Calculated properties

| formula | symmetry | case | method | result |
|---|---|---|---|---|
| rhombohedral TiIn3Y3S8 | R-3m, #166 | at T = 300 K | r²SCAN+rVV10 | median speed (heat carriers along the best direction) 1.4 km/s; median lifetime (heat carriers along the best direction) 1.3 ps |
| tetragonal RuMnSe2 | P-4m2, #115 | at T = 600 K | r²SCAN+rVV10 | median speed (heat carriers along the worst direction) 1.2 km/s; median lifetime (heat carriers along the worst direction) 33 ps |
| orthorhombic Fe2CsS3 | Cmcm, #63 | at T = 300 K | r²SCAN+rVV10 | median speed (heat carriers along the worst direction) 1.1 km/s; median lifetime (heat carriers along the worst direction) 15 ps |
| monoclinic HfSeS | P2_1/m, #11 | at T = 300 K | r²SCAN+rVV10 | median speed (heat carriers along the worst direction) 1.4 km/s; median lifetime (heat carriers along the worst direction) 75 ps |
| monoclinic V4BaO9 | P2/c, #13 | at T = 600 K | r²SCAN+U | median speed (heat carriers along the worst direction) 1.7 km/s; median lifetime (heat carriers along the worst direction) 7.2 ps |
| orthorhombic VK2As2 | Ibam, #72 | at T = 300 K | r²SCAN+rVV10 | median speed (heat carriers along the best direction) 2.3 km/s; median lifetime (heat carriers along the best direction) 5.0 ps |
| tetragonal Be2CaN2 | I4/mcm, #140 | at T = 300 K | DFT (r2SCAN) | median speed (heat carriers along the best direction) 4.8 km/s; median lifetime (heat carriers along the best direction) 2.9 ps |
| orthorhombic Al2Sr3P4 | Pnnm, #58 | at T = 300 K | r²SCAN+rVV10 | median speed (heat carriers along the worst direction) 2.4 km/s; median lifetime (heat carriers along the worst direction) 15 ps |
| monoclinic ThCaK2Se4 | P2/m, #10 | at T = 300 K | r²SCAN+rVV10 | median speed (heat carriers along the best direction) 1.4 km/s; median lifetime (heat carriers along the best direction) 11 ps |
| rhombohedral nickel dioxide (NiO2) | R-3m, #166 | at T = 300 K | r²SCAN+U+rVV10 | median speed (heat carriers along the worst direction) 1.8 km/s; median lifetime (heat carriers along the worst direction) 33 ps |
| trigonal YH2Br | P-3m1, #164 | at T = 600 K | r²SCAN+rVV10 | median speed (heat carriers along the best direction) 2.1 km/s; median lifetime (heat carriers along the best direction) 4.6 ps |
| 3R-ZrCl2 | R3m | at 300 K | r²SCAN+rVV10 | median speed (heat carriers along the worst direction) 1.6 km/s; median lifetime (heat carriers along the worst direction) 48 ps |
| hexagonal KAs4O6I | P6/mmm, #191 | at T = 300 K | r²SCAN+rVV10 | median speed (heat carriers along the worst direction) 1.8 km/s; median lifetime (heat carriers along the worst direction) 10 ps |
| rhombohedral CaPdB2O6 | R-3, #148 | at T = 600 K | DFT (r2SCAN) | median speed (heat carriers along the best direction) 3.2 km/s; median lifetime (heat carriers along the best direction) 5.1 ps |
| Cu2WTe4 | P-42m | at 600 K | r²SCAN+rVV10 | median speed (heat carriers along the worst direction) 0.93 km/s; median lifetime (heat carriers along the worst direction) 24 ps |
| trigonal Gd2GeCl2 | P-3m1, #164 | at T = 600 K | r²SCAN+rVV10 | median speed (heat carriers along the worst direction) 0.72 km/s; median lifetime (heat carriers along the worst direction) 19 ps |
| monoclinic AlYSe3 | Pm, #6 | at T = 300 K | r²SCAN+rVV10 | median speed (heat carriers along the best direction) 1.4 km/s; median lifetime (heat carriers along the best direction) 5.1 ps |
| trigonal Ru2SrO6 | P-31m, #162 | at T = 600 K | DFT (r2SCAN) | median speed (heat carriers along the best direction) 2.2 km/s; median lifetime (heat carriers along the best direction) 3.6 ps |
| trigonal barium antimonate (BaSb2O6) | P-31m, #162 | at T = 600 K | DFT (r2SCAN) | median speed (heat carriers along the worst direction) 1.6 km/s; median lifetime (heat carriers along the worst direction) 6.7 ps |
| CaNiRuO6 | C2 | at 300 K | r²SCAN+U | median speed (heat carriers along the worst direction) 1.9 km/s; median lifetime (heat carriers along the worst direction) 6.8 ps |
| triclinic zinc monoarsenide (ZnAs) | P-1, #2 | at T = 300 K | DFT (r2SCAN) | median speed (heat carriers along the best direction) 1.8 km/s; median lifetime (heat carriers along the best direction) 11 ps |
| trigonal SrGeSeO6 | P312, #149 | at T = 300 K | DFT (r2SCAN) | median speed (heat carriers along the worst direction) 2.1 km/s; median lifetime (heat carriers along the worst direction) 14 ps |
| orthorhombic Pd3K2S4 | Fddd, #70 | at T = 300 K | DFT (r2SCAN) | median speed (heat carriers along the worst direction) 1.2 km/s; median lifetime (heat carriers along the worst direction) 10 ps |
| orthorhombic sodium tellurate (Na2TeO4) | Pbcn, #60 | at T = 300 K | DFT (r2SCAN) | median speed (heat carriers along the best direction) 1.9 km/s; median lifetime (heat carriers along the best direction) 1.0 ps |
| Ta2Pd3S8 | Pbam | at 600 K | DFT (r2SCAN) | median speed (heat carriers along the worst direction) 1.3 km/s; median lifetime (heat carriers along the worst direction) 37 ps |
| Ca2NCl | R-3m | at 300 K | DFT (r2SCAN) | median speed (heat carriers along the worst direction) 2.3 km/s; median lifetime (heat carriers along the worst direction) 6.2 ps |
| monoclinic Se2S | C2, #5 | at T = 300 K | r²SCAN+rVV10 | median speed (heat carriers along the worst direction) 1.0 km/s; median lifetime (heat carriers along the worst direction) 4.6 ps |
| trigonal GaInNiF6 | P312, #149 | at T = 300 K | r²SCAN+U | median speed (heat carriers along the best direction) 1.5 km/s; median lifetime (heat carriers along the best direction) 1.4 ps |
| rhombohedral SmKS2 | R-3m, #166 | at T = 600 K | r²SCAN+rVV10 | median speed (heat carriers along the worst direction) 1.7 km/s; median lifetime (heat carriers along the worst direction) 13 ps |
| rhombohedral InBiSe3 | R3m, #160 | at T = 300 K | r²SCAN+rVV10 | median speed (heat carriers along the worst direction) 1.2 km/s; median lifetime (heat carriers along the worst direction) 40 ps |
| trigonal GaGeAsSe | P3m1, #156 | at T = 300 K | r²SCAN+rVV10 | median speed (heat carriers along the best direction) 1.9 km/s; median lifetime (heat carriers along the best direction) 40 ps |
| rhombohedral Eu3As2S8 | R-3c, #167 | at T = 300 K | r²SCAN+rVV10 | median speed (heat carriers along the best direction) 1.9 km/s; median lifetime (heat carriers along the best direction) 3.4 ps |